Simulation summary

Hf4NS in P63/mmc, compare: mixture by PBEsol → GGA-PBEsol atomic volume 16.92 A^3/atom, E_form at the PBEsol level -1.193 eV per atom
TiNb5B6S6 in P31m, compare: mixture by PBEsol → GGA-PBEsol atomic volume 13.86 A^3/atom, E_form at the PBEsol level -1.049 eV per atom
SmPt2B2C in I4/mmm, compare: mixture by PBEsol (remark: 4f levels left out) → GGA-PBEsol atomic volume 12.82 A^3/atom, E_form at the PBEsol level -0.652 eV per atom
PtCu in Pm-3m, compare: structure by PBEsol → GGA-PBEsol atomic volume 13.17 A^3/atom, E_form at the PBEsol level -0.087 eV per atom